Simulation summary

| compound | symmetry | case | functional | mean density of states in a window of roughly ±0.2 eV centred on EF [states/eV per atom] |
|---|---|---|---|---|
| tantalum dihydride (TaH2) | - | (111)-cut slab, thickness of about 10 Å, with substitution of the outermost H by O | r²SCAN | 0.425 |
| Al3 Fe1 Sn2 Y3 | P-62m | - | mBEEF | 0.334 |